formula  space group  theory  heat of formation [eV per atom]  experiment
MnO2  Pa-3  r²SCAN+U  -1.67  MnO2 (pyrolusite, P42/mnm): formation enthalpy -520 kJ/mol (298 K)
Ba1 Ru2 S2  #139  r2SCAN  -0.86  -
Mn2 Na1 O4 Rb1  #12  r²SCAN+U+rVV10  -1.94  -
Ge3 Ni3 Si2 Y2  #5  r2SCAN  -0.70  -
Ge1 H6 Ni1 O6  #146  r²SCAN+U+rVV10  -1.30  -
B2 Os1 Yb1  #62  r2SCAN  -0.56  -
Br6 Pb1 Te1  #148  r2SCAN  -0.61  -
K1 Li1 Te1  #194  PBE  -1.04  -
Br2 Gd2 O1  #164  r²SCAN+rVV10  -2.35  -
I4 Li3 Tl1  #121  PBE  -1.06  -
OsCl5  C2/m  r2SCAN  -0.62  -
Cd1 Ce1 F6  #84  r²SCAN+rVV10  -3.44  -
Bi1 Na3  #194  r²SCAN+rVV10  -0.39  formation enthalpy -191 kJ/mol
Mg1 Pt1 Si1  #189  r2SCAN  -0.72  -
Al1 Cs1 F4  #189  r²SCAN+rVV10  -3.70  -
Au1 Cl4 Tl1  #15  r²SCAN+rVV10  -0.79  -